amorphous Si48Ba29Nb23 oxide was studied in r2SCAN+rVV10 (remark: a learned potential made the glass), where its mass density ρ_m equals 3.917 g/cm³, its elastic modulus equals 55.163 GPa, its average number of nearest neighbors per cation equals 5.395, its mean nearest-neighbour bond distance equals 2.197 Å and its formation energy E_f equals -3.079 eV atom⁻¹.
amorphous HfScON (35 at.% Hf, 3.5 at.% Sc, 34.5 at.% O and 27.1 at.% N) was studied in r2SCAN+rVV10 (remark: a learned potential made the glass), where its mass density ρ_m equals 9.693 g/cm³, its elastic modulus equals 163.577 GPa, its average number of nearest neighbors per cation equals 5.906, its mean nearest-neighbour bond distance equals 2.133 Å and its formation energy E_f equals -2.828 eV atom⁻¹.
Within r2SCAN+rVV10, amorphous zirconium aluminum oxide (Zr0.63Al0.37O1.815) (remark: a learned potential made the glass) is found to have a mass density ρ_m of 4.760 g/cm³, an elastic modulus of 128.607 GPa, an average number of nearest neighbors per cation of 5.758, a mean nearest-neighbour bond distance of 2.033 Å and a formation energy E_f of -3.508 eV atom⁻¹.
Within DFT-r2SCAN, amorphous Fe-P-Si-Ni (18 at.% P, 10 at.% Si and 5 at.% Ni, balance Fe) (remark: a learned potential made the glass) is found to have a dens. of 6.91 g/cm³.